Calculated properties

CuAgGeS$_2$Te (Cm, monoclinic), (010) biaxial strain, ε = -1.5%
functional: DFT (r2SCAN)
energy relative to the unstrained cell: 3.655 meV/atom
mean in-plane stress, positive in tension: -1.716 GPa

CdZn$_3$Se$_4$ (R3m, rhombohedral)
functional: DFT (r2SCAN)
energy of formation: -0.81 eV/atom